Computed values

| Compound | Symmetry | Case | Method | Energy difference ΔE with respect to the R3 arrangement having 68% dissimilar-atom pairs [meV per atom] |
|---|---|---|---|---|
| PtZnPb2O6 | R3 | R3 order with 47% unlike pairs | MACE-MPA-0 (machine-learned potential) | -0.784 |